Calculated properties

Compound & Space group & System & Theory & Remark & Result \\
\hline
Co replacing Ni at the (011) twin boundary in NiSi with the MnP structure & - & most stable site, one solute atom per 0.66 nm² & r2SCAN & - & shortest Co-Si distance from the solute 2.22 Å; shortest Co-Ni distance from the solute 2.59 Å; Bader charge of the Co solute -0.70 e; Voronoi volume of the Co solute 11.0 Å³ \\
In3AlAs4 & P-43m & Bi on Al's site, an ordered alloy & G0W0 from r2SCAN + r2SCAN+rVV10 relaxation energies & spin-orbit coupling matters here, and is left out; a charge may not be stable; not converged with the cell's size; not checked against measurements & transition level above valence band (+2/+1) 0.29 eV \\
iridium (Ir) & Fm3̄m & tungsten atoms randomly occupying iridium lattice sites, 2.9 per 100 lattice sites, atoms at rest, averaged over directions & LDA + Kubo-Greenwood on PBEsol geometries & spin-orbit coupling, which is left out, would probably raise it & residual resistivity 5.9 μΩ cm; residual resistivity per defect concentration 2.0 μΩ cm per % of sites \\
m-hafnium dioxide & - & P_O, threefold O site, charge +1, P relaxed off the site, like an interstitial beside a vacancy & PBEsol & - & distance from P to Hf (the 4th nearest Hf among the neighbors of P and of its starting site) 3.20 Å; stretching force constant between P and Hf (the 4th nearest Hf among the neighbors of P and of its starting site) 0.6 eV/Å² \\
hydrogen interstitial (H_i) in a-In-Ga-Zn-O with In:Ga:Zn = 2:1:1 & - & 171-atom sample no. 6 & r2SCAN + transition-state theory & a learned potential made the glass; the activation energy is too high, to judge by measurements & activation energy of the defect's diffusivity (charge +1, 100 to 400 °C) 1.07 eV; log10 of the diffusivity's Arrhenius prefactor in cm²/s (charge +1, 100 to 400 °C) -2.9 \\
TiSi₂O₆ in the amorphous state & - & one triplet O2 molecule, at one cell's bottleneck, in a ring of 3 Ti, 4 Si and 7 O atoms, centred 1.98 Å from the nearest atom of the undisturbed glass, closest contact O to O 2.39 Å, at the transition state & r2SCAN+rVV10 & a learned potential made the glass; the search can miss sites where the gas takes an electron or reacts & harmonic wavenumber of the guest with the glass held still (highest mode) 1620 cm-1; harmonic wavenumber of the guest with the glass held still (2nd highest mode) 280 cm-1; harmonic wavenumber of the guest with the glass held still (3rd highest mode) 220 cm-1; harmonic wavenumber of the guest with the glass held still (4th highest mode) 140 cm-1; harmonic wavenumber of the guest with the glass held still (5th highest mode) 100 cm-1 \\
AlN(0001), with three F for every four top Al atoms & - & surface Al atom (bonded to 3 N, and to O of the adsorbate; 1.8 Å below the adsorbate-free surface's top heavy atom) beside intact adsorbed H2O, coverage 1.00 per nm² & r2SCAN ΔSCF on r2SCAN+rVV10 geometries & its lab check passed, but had no case like this; the slab has an unscreened polarization field; the slab's own field lowers the top's lines by roughly 0.55 eV against the substrate's; a bond of the surface opens & core-level Al 2p3/2 binding-energy shift (relative to the substrate's own line) 0.29 eV; initial-state part of the Al 2p3/2 shift (relative to the substrate's own line) -0.04 eV \\
amorphous In-Ga-Zn-O (In:Ga:Zn = 1:4:1) & - & Ga atom (bonded to 5 O; 3.53 Å from the defect) at an O vacancy holding one H (charge -1; as H on metal; the missing O was bonded to 3 Ga and 1 Zn; nearest metals Ga at 1.5 Å, Ga at 1.8 Å, Zn at 2.2 Å, Ga at 2.4 Å and Zn at 3.4 Å) & HSE06 on r2SCAN geometries & such values missed their lab check; a learned potential made the glass; it may ionize in a larger cell; metals trap two of the electrons, and in HSE06 such forms are almost never as stable as charge +1 & quadrupole coupling C_Q of ⁷¹Ga 13.2 MHz \\
wurtzite CdS (P6₃mc) in which In replaces 6.25% of the Cd atoms, a dopant density of 1.2×10²¹ cm⁻³ & - & periodic array of neutral dopants, at the undoped r2SCAN+rVV10 lattice, no spin-orbit coupling & r2SCAN & not checked against measurements; the mass is rough, as the band is strongly mixed & band velocity relative to the undoped band's (corrected for the array's band folding, at the Fermi surface) 0.94 \\
clean GaN(101̄0) slab & - & band of the Ga-N stretch of N bonded to three Ga and Hf (mixed with the antisymmetric Hf-N stretch of N bonded to three Ga and Hf; symmetric Ga-N stretch of N bonded to three Ga and Hf; the lower in wavenumber of 2 such; one mode per cell) at the reacting site after the step HfCl4 → HfCl3* + Cl*, 1.0 nm² cell & rev-vdW-DF2 & the product may have lower forms & harmonic wavenumber 437 cm-1 \\
zinc monoxide (ZnO) & - & Os_Zn, charge +3, spin 1/2, about Cs symmetry, nucleus: O with 4 Zn at 1.93 to 1.99 Å, 3.94 Å from the atom with the most spin, mean of 2 alike & HSE06 & - & principal ¹⁷O hyperfine value (smallest in size) -2.04 MHz; principal ¹⁷O hyperfine value (middle in size) -2.13 MHz; principal ¹⁷O hyperfine value (largest in size) -4.70 MHz; core-polarization part of the isotropic ¹⁷O hyperfine coupling 0.53 MHz \\
β-Si3N4(0001) with 6.0 NH2 and 6.0 NH per nm² & - & band of the symmetric Ru-C stretch of C bonded to O and Ru (one mode per cell) at the reacting site after the step Ru(chd)(CO)3 → Ru(chd)(CO)2* + CO (chd = 1,3-cyclohexadiene), 1.5 nm² cell & PBEsol & such values missed their lab check in r2SCAN+rVV10; the product may have lower forms; less sure, as it couples to atoms that were held & harmonic wavenumber 503 cm-1 \\
indium gallium oxide (amorphous, 1 In per 5 Ga) & - & O atom (bonded to 1 In and 2 Ga; 3.04 Å from the defect) (the higher in shift of 2 such) at an O vacancy holding one H (charge -1; as H on metal; the missing O was bonded to 1 In and 2 Ga; nearest metals Ga at 1.4 Å, Ga at 1.6 Å, In at 2.4 Å, Ga at 2.8 Å and Ga at 3.4 Å) & r2SCAN & not checked against measurements; a learned potential made the glass; metals trap two of the electrons, and in HSE06 such forms are almost never as stable as charge +1; without the cell's charged background, about 0.2 eV higher per unit of positive charge; with the core hole its sign may differ & initial-state O 1s binding-energy shift (relative to its element's mean in the defect-free film) 0.49 eV; initial-state O 1s binding-energy shift (relative to the same atom without the defect) 0.13 eV \\
single Na adatom on fully H-passivated 4H-SiC(0001), one H on every outermost Si atom & - & - & transition-state theory on PBEsol with r2SCAN+rVV10's prefactor & the same calculation in r2SCAN+rVV10 missed its lab check on barriers; only a scale, as the barrier is under 3 kT & rate per path of hopping in the easiest direction (100 °C) 1.3e+11 s⁻¹; rate per path of hopping in the easiest direction (250 °C) 3e+11 s⁻¹; rate per path of hopping in the easiest direction (400 °C) 4.8e+11 s⁻¹ \\
amorphous In-Ga-Zn-O (In:Ga:Zn = 2:1:3) & - & O atom (bonded to 1 In and 4 Zn at 1.96 to 2.31 Å), defect-free, quenched sample 6 & LAK on r2SCAN geometries & such values missed their lab check; a learned potential made the glass; the sign means little, as η is near 1 & quadrupole coupling C_Q of ¹⁷O -1.39 MHz \\
amorphous In-Ga-Zn-O (In:Ga:Zn = 1:2:1) & - & O atom (bonded to 2 In and 1 Ga at 1.90 to 2.17 Å), defect-free, quenched sample 7 & r2SCAN with semicore states & such values missed their lab check; a learned potential made the glass & quadrupole coupling C_Q of ¹⁷O 4.98 MHz \\
reaction RhCl(CO)* → RhCl* + CO* on Si-terminated MnP-type RhSi(011) (axes b < a < c) precovered with 3.8 Cl per nm² & - & 1.58 nm² cell & optB88-vdW//rev-vdW-DF2 & the same calculation in rev-vdW-DF2 missed its lab check on clean surfaces' barriers; the barrier may be too high, as the path starts above the reactants' lowest state; the saddle has no imaginary mode on a rigid slab; the clean surface was searched harder than the layer & energy of the transition state less that on the clean surface, both relative to the gas 0.20 eV \\
sphalerite-type AlN with Ga and La occupying 12.5% and 12.5% of the cation sublattice, respectively & - & stress-free, one quasi-random Al36Ga6La6N48 cell & r2SCAN+rVV10 & - & volume per cation site 23.15 Å³ \\
indium zinc oxide (amorphous, 5 In per 1 Zn) & - & In atom (bonded to 5 O; to 4 O without the defect; 3.65 Å from the defect) at an O vacancy (charge +2; the missing O was bonded to 3 In; nearest metals In at 2.5 Å, In at 2.6 Å, In at 2.6 Å, In at 3.4 Å and In at 3.4 Å) & HSE06 on r2SCAN geometries & such values missed their lab check, which had only other elements; a learned potential made the glass & quadrupole coupling C_Q of ¹¹⁵In 325 MHz \\
transformation of H₃PO₄ + Zr(OH)(OSiH₃)₃ into Zr(OH)(OSiH₃)₂(OP(O)(OH)₂) + SiH₃(OH) with H2O as the solvent & - & undissociated molecules at 1 mol/L in pure water, no explicit solvent & ωB97M-V/SMD//B3LYP-D4 & checked against only a few measurements & Gibbs energy of reaction at 25 °C -2.3 kJ/mol; electronic energy of reaction -17.5 kJ/mol \\
Si2Cl6 adsorbed on Ni-terminated δ-Ni2Si(100) (axes b < a < c) precovered with 3.8 Cl per nm² & - & 1.05 nm² cell & r2SCAN+rVV10//rev-vdW-DF2 & the same calculation in rev-vdW-DF2 missed its lab check on clean surfaces; the layer rearranges into a higher form than its reference, and a lower one may exist & adsorption energy (negative if bound) -1.54 eV; change in adsorption energy from the clean surface (positive if weaker) -0.20 eV \\
the reaction H2O2* → OOH* + H* on Rh(111) precovered with 6.0 Cl per nm² & - & 1.01 nm² cell & harmonic transition-state theory on RPBE//rev-vdW-DF2 & an adsorbed state may be short-lived & log10 of the forward rate constant in s⁻¹ (200 °C) 5.2; log10 of the forward rate constant in s⁻¹ (300 °C) 6.5; log10 of the forward rate constant in s⁻¹ (400 °C) 7.4; log10 of the backward rate constant in s⁻¹ (300 °C, per site at unit coverages) 10.8 \\
the aqueous conversion of [Sb(C6H4O7)(H2O)2]⁻ (roughly square pyramidal, singlet, ligand bound by 1 alcohol O and 2 carboxyl O) to [Sb(C6H5O7)(OH)(H2O)]⁻ (square pyramidal, singlet, ligand bound by 1 alcohol O and 2 carboxyl O, protonated at carboxyl O) & - & balanced by liquid water; ligand, in any protonation state: citrate & r2SCAN-D4/SMD//B3LYP-D4 with no outer waters & not checked against measurements & standard Gibbs energy change at 25 °C -4.0 kJ/mol \\
otherwise clean InN(10-10) & - & reaction Cl* + H* → HCl(g) (recombinative desorption) at two top atoms that face each other across a trough (In-Cl and N-H), 1.61 nm² cell & r2SCAN+rVV10 & this method missed its lab check on barriers; no saddle was found & activation barrier 3.14 eV \\
gallium zinc oxide (amorphous, 5 Ga per 1 Zn) & - & O atom (bonded to 1 Ga and 2 Zn; 3.06 Å from the defect) at an O vacancy holding one H (charge -1; as H on metal; the missing O was bonded to 3 Ga and 1 Zn; nearest metals Ga at 1.6 Å, Ga at 1.7 Å, Ga at 2.3 Å, Zn at 2.6 Å and Ga at 3.4 Å) & LAK on r2SCAN geometries & such values missed their lab check; a learned potential made the glass; metals trap two of the electrons & quadrupole coupling C_Q of ¹⁷O 4.56 MHz \\
H/Ge(001)-(2×1), H-covered everywhere but the reaction site & - & reaction SiH2Cl2(g) → SiHCl2* + H* (dissociative adsorption; SiHCl2 goes to the Sn atom and H to the Ge atom) at the two atoms of one dimer (bare Ge and bare Sn), 2.56 nm² cell & RPBE//r2SCAN+rVV10 & r2SCAN+rVV10 missed its lab check on barriers; one fragment hasn't reached its own site; the product isn't quite the equation's; the saddle may be that of another motion & reverse barrier (from an intermediate) 0.64 eV \\
N-terminated ε-TaN(101̄1) with Zn in place of one N atom in the top plane & - & Zn relaxes off the site & BEEF-vdW on rescaled rev-vdW-DF2 geometries & the same calculation in rev-vdW-DF2 missed its lab check on pure metals; metastable, as the impurity lies lower away from the site & substitution energy (Zn taken from solid Zn, N returned to gaseous NH3 minus 3/2 H2) 1.82 eV; segregation energy (from the like site 4.8 Å deep, negative if this site is favored) -5.46 eV \\
hydroxylated monoclinic ZrO2(-111), with 4.5 bridging OH per nm² & - & O atom (bonded to C, and to Zr of the surface) of intact adsorbed CoCp(CO)2, coverage 0.75 per nm² & r2SCAN on r2SCAN+rVV10 geometries & less sure, as electrons probably drifted into a level that the hole pulls down & Bader charge of O (with the core hole, counting its charge) -0.72 e; adsorbate's gain of Bader electrons with the core hole (which overstates the charge transfer) 0.11 \\
indium gallium oxide (amorphous, 1 In per 2 Ga) & - & Ga atom (bonded to 5 O; 3.29 Å from the defect) at an O vacancy holding one H (charge -1; as H on metal; the missing O was bonded to 1 In and 2 Ga; nearest metals Ga at 1.7 Å, Ga at 1.9 Å, In at 2.2 Å, In at 3.2 Å and Ga at 3.5 Å) & HSE06 on r2SCAN geometries & such values missed their lab check; a learned potential made the glass; the structure isn't a minimum in HSE06; metals trap two of the electrons, and in HSE06 such forms are almost never as stable as charge +1 & quadrupole coupling C_Q of ⁷¹Ga 11.1 MHz \\
thermal ALD of Ni on Ni(111) from NiCl2, then O2, then NH3 & - & doses: 10 Pa for 2 s then 100 Pa for 10 s then 100 Pa for 10 s, with 5 s purges & a mean-field microkinetic model on rev-vdW-DF2 (worse than guessing on published processes) & this model missed its lab check; growth may be false or begin too cold, as the functionals may put it too far downhill; may miss an oxide, with no Hubbard U; saturation is unsure, as dense layers rebuild the surface; no growth of Ni, with solid NiO favoured; growth may be false, as a reactant would probably just condense & net Ni growth per cycle (100 °C) 0.00 atoms/nm² \\
reaction Cu(Cp)* → Cu* + (Cp)* on Cu(111) & - & - & rev-vdW-DF2 & - & Cu-C distance in the transition state (breaking bond) 2.59 Å; magnitude of the transition state's imaginary frequency (rigid slab) 60 cm-1; net Bader charge on the adsorbate in the transition state -0.26 e; zero-point correction to the forward barrier -0.06 eV \\
amorphous Si₄₀C₄₄H₆₀ (SiC:H, [H] = 42 at.%) & - & reaction Si-C + HBr → Si-Br + H-C of one molecule with one Si-C bond, at one 1.89 Å bond picked for a low product, with the attacked Si bonded to 4 C, and the leaving C to 1 H and 3 Si at angles of 84°, 113° and 116° to the bond & transition-state theory on r2SCAN+rVV10 & not checked against measurements; the glass is a bond-switching model; no tunnelling or back reaction & log10 of the prefactor in s⁻¹ (including the zero-point term, 25 °C) 14.0; log10 of the rate constant in s⁻¹ (once the molecule is beside the bond, 400 °C) 3.3; log10 of the rate per bond in s⁻¹ (in equilibrium with the gas at 1 bar, 400 °C) -6.4; log10 of the prefactor in s⁻¹ (including the zero-point term, 400 °C) 13.2; log10 of the rate constant in s⁻¹ (once the molecule is beside the bond, 900 °C) 7.3; log10 of the rate per bond in s⁻¹ (in equilibrium with the gas at 1 bar, 900 °C) -1.2 \\